DFT results

Q: What does GW (G₀W₀@PBE) give for rutile TiO2 (P42/mnm) (+2% uniaxial strain along [100])?
A: The calculated energy gap is 3.17 eV.
Experimentally, unstrained TiO2 (rutile, P42/mnm) has a band gap of 3.1 eV.

Q: What does PW91 give for hafnium silicate (C2/m)?
A: The calculated energy gap is 4.93 eV.
As measured, HfSiO4 (amorphous) has a band gap of 6.0 eV.

Q: What does LDA give for the hafnium tin sulfide HfSnS4 (P-3m1) (+1.6% uniaxial strain along [11-20])?
A: The calculated energy gap is 0.82 eV.

Q: What does rSCAN give for AsGe2SbTe5 (P3m1) (remark: doubtful: the gap is so narrow that the bands may be crossed or inverted)?
A: The calculated energy gap is 0.12 eV.

Task: estimate the rev-vdW-DF2 result for the rubidium niobium oxide RbNb2O5 (Cmmm) (-0.75% biaxial strain in the (001) plane).
Answer: calculated energy gap 0.00 eV

Q: What does PBEsol+SOC give for alpha-tantalum (at 12 GPa)?
A: The calculated energy gap is 0.00 eV.
When Ta (Im-3m) at ambient pressure is measured, the band gap is 0 eV (a metal, no gap).

Q: What does LDA give for SSe7Sn2Zr2 (Cm)?
A: The calculated energy gap is 0.00 eV.

Q: What does PBEsol give for LaYAl2O6 (I-42m)?
A: The calculated energy gap is 3.59 eV.